At the r2SCAN meta-GGA level, WTiSi2C4 (P3m1, #156) shows a computed band gap Eg of 0.00 eV. At the DFT (PBEsol) level, BaLaCuS3 (P21/m, #11) shows a heat of formation of -1.74 eV per atom.